Simulation summary

HSE06 run on cubic indium sesquioxide, complex of an In vacancy and a substitutional Mg impurity at the In site (V_{In}–Mg_{In}), 6-fold O-coordinated In site (mean distance 2.18 Å) and 6-fold O-coordinated In site (mean distance 2.19 Å), total magnetic moment 0 μB for q = -2 and 1 μB for q = -3, metastable configuration for q = -2 (remark: one charge is never the lowest (negative U); a lower electronic state was found; the pair isn't bound at some charges; one vibration describes it poorly; the host also self-traps holes; from an extrapolated curve; such barriers missed their lab check, and real ones can be far lower) finished: activation barrier for capture of a hole at charge -3, Marcus model = 0.08 eV
HSE06-D3(BJ)//r²SCAN+rVV10 with a ωB97M-V cluster correction run on α-cristobalite SiO2(101) surface with 4.9 single silanol groups/nm², reaction Ge-O-H* + Ti(OMe)4 → Ge-O-Ti(OMe)3* + MeOH (next cycle's ligand exchange; following O-H* + GeCl4 → O-GeCl3* + HCl and then O-GeCl3* + H2O → O-GeCl2(OH)* + HCl and then O-GeCl2(OH)* + H2O → O-GeCl(OH)2* + HCl and then O-GeCl(OH)2* + H2O → O-Ge(OH)3* + HCl; the grafted Ge is bonded to one O of the surface), simulation box cross-sectional area: 1.63 nm2 (remark: r2SCAN+rVV10 missed its lab check on barriers) finished: activation energy from the adsorbed state = 0.64 eV, relative energy of the TS (separated reactants = 0) = -0.86 eV, backward activation energy from the adsorbed product complex = 0.64 eV, effective activation barrier E_eff (maximum height of any state above any preceding state, desorption included) = 0.67 eV
r2SCAN run on InSb (F-43m) with Sn on 1.56% of the In sites (2.3×10²⁰ cm⁻³), periodic array of neutral dopants, at the undoped r2SCAN+rVV10 lattice, no spin-orbit coupling (remark: the same calculation in HSE06 missed its lab check) finished: calculated shift in bandgap energy from the undoped to the doped crystal (host-like band edges) = -0.041 eV
PBEsol run on (NH2 + H)/Si(100)-(2×1) with one pair on every dimer and all pairs oriented alike along the row, band of the scissor of CH2 bonded to C and N (mixed with the antisymmetric deformation of CH3 bonded to C; 2 modes per cell) at the reacting site after the step N-H* + Hf(NEtMe)4 → N-Hf(NEtMe)3* + HNEtMe, computational cell 1.2 nm² in area (remark: not checked against measurements; the product may have lower forms) finished: IR intensity per cell from the dynamic dipole normal to the surface = 2.9 km/mol
r²SCAN+rVV10 run on hydroxylated α-Al2O3(0001), with 15.3 bridging OH per nm², reaction O-H* + Mn(EtCp)2 → O-Mn(EtCp)* + EtCpH (first ligand exchange), 1.37 nm² cell (remark: this method missed its lab check on barriers; crowded by its periodic images) finished: activation energy from the adsorbed state = 1.00 eV, backward barrier from the adsorbed products = 1.08 eV, ΔE‡_overall, largest rise from any state to a subsequent one, desorption step included = 1.00 eV
PW6B95-D3(BJ)//ωB97X-D3(BJ) run on reactant complex of the gas-phase oxidative addition RhCp(CO) + H2S → RhHCp(SH)(CO), total electron spin 0 (remark: not checked against measurements) finished: enthalpy minus the summed enthalpies of the isolated reactants, all at 298 K = -125.5 kJ mol⁻¹
rev-vdW-DF2 run on bare monoclinic HfO2(001), ordered monolayer of the sulfonic acid C6H6O3S (R-SO3H → RSO3* + H*, R = phenyl, H* on a surface anion) (remark: not checked against measurements; the surface may rebuild to a lower form; a small difference, which magnifies errors; at one density or more, includes a rearrangement of the surface) finished: ΔE_rxn per additional molecule for a coverage change from 2.53 to 3.79 nm⁻² (exothermic if negative) = -2.5 eV
DD-PBE0 on r²SCAN geometries run on amorphous LaAlO3 with one added Ca atom, q = +2 e, Fermi level in mid-gap, arithmetic mean over the global-minimum sites of the cells (remark: not checked against measurements; a learned potential made the glass) finished: solution energy relative to a free Ca atom = -5.25 eV
HSE06 run on GaN (gallium(III) nitride), complex of a N vacancy and a substitutional Mn impurity at the Ga site (V_{N}–Mn_{Ga}), overall spin moment 4 μB when the defect charge is +1, 5 μB when it is 0, metastable arrangement when it is +1 finished: generalized coordinate change ΔQ, charge states +1/0 = 2.24 amu^½ Å, peak atomic displacement for the +1/0 charge-state pair = 0.22 Å
RPBE run on Ni (nickel), complex of a monovacancy and vanadium on a lattice site, minimum-energy geometry along the jump path (remark: this method missed its lab check) finished: lowest eigenvalue of the elastic dipole tensor (positive for lattice expansion) = -4.1 eV, middle principal value of the elastic dipole tensor Pij (positive = expands the crystal) = -2.9 eV, P1 (elastic dipole principal values ordered P1 ≥ P2 ≥ P3, positive for dilatation of the crystal) = -2.8 eV
HSE06 run on beta-Ga2O3 (C2/m), K on Ga's site, charge +1, spin 3/2, on the Ga site with 4 O at a mean 1.84 Å, about C1 symmetry, nucleus: Ga with 6 O at 1.88 to 2.11 Å, 5.07 Å from the atom with the most spin (remark: a lower, rearranged state exists; the isotropic part lacks core polarization) finished: smallest-magnitude principal value of the ⁶⁹Ga hyperfine tensor = -31.6 MHz, gallium-69 hyperfine parameter along the principal axis of second-strongest coupling = -32.2 MHz, ⁶⁹Ga principal hyperfine coupling constant (largest in magnitude) = -33.7 MHz
binary-encounter-Bethe (BEB) theory on G0W0 levels//ωB97X-D3(BJ) run on gaseous Zr(OMe)4(NHMe2), name: (dimethylamine)tetramethoxozirconium (remark: not checked against measurements) finished: maximum total EI cross section = 34.2 Å², peak position of the electron-impact ionization cross section = 79 eV
HSE06 run on As-vacancy defect near the interface of pseudomorphically strained In0.5Ga0.5As on InP(001), in the In0.5Ga0.5As, 0.8 Å away from interface 1 (remark: one site in one model; one charge is only metastable; this method missed its lab check) finished: Et − Ev (-1/-2), In0.5Ga0.5As = 1.10 eV, Et − Ev (-2/-3), In0.5Ga0.5As = 1.24 eV
HSE06 on r²SCAN geometries run on amorphous InZnO_x (In/Zn = 1/2), O atom (bonded to 2 In and 2 Zn; 3.81 Å from the defect) at interstitial H (charge -1; as H on metal; nearest metals Zn at 1.6 Å, Zn at 1.8 Å, Zn at 2.5 Å, In at 2.9 Å and Zn at 3.3 Å) (remark: such values missed their lab check; a learned potential made the glass; usually not the lowest form at this charge) finished: electric quadrupole coupling constant C_Q of the O-17 nucleus = 2.28 MHz
harmonic transition-state theory on RPBE//rev-vdW-DF2 run on the reaction NiCp(NO)* + H* → Ni(NO)* + CpH* on Ni-terminated δ-Ni2Si(100) (axes b < a < c) (remark: an adsorbate's ring lies on the surface, and has nearly left its metal; the saddle is only one stage's, and another may be higher; DFT didn't follow the whole path) finished: log10 of the site-normalized forward rate constant in s⁻¹ at unit coverages, 200 °C = 6.2, log10 of the site-normalized forward rate constant in s⁻¹ at unit coverages, 300 °C = 7.4, log10 of the site-normalized forward rate constant in s⁻¹ at unit coverages, 400 °C = 8.1
HSE06 run on cubic yttrium(III) oxide (No. 206), substitutional Co impurity at the Y site (Co_{Y}), Y site surrounded by 6 O atoms averaging 2.28 Å away, m_tot(q = 0) = 4 μB, m_tot(q = -1) = 3 μB (remark: the host also self-traps holes; such energies were too low in their lab check) finished: Eem^vert (h⁺ capture, initial q = -1) = 0.94 eV, vertical hole photoionization energy of the defect in charge state 0 = 3.28 eV